DFT results

Calculations on Sn3O4F4 (P-4m2) with r²SCAN+rVV10 yield a bulk modulus of 92 GPa.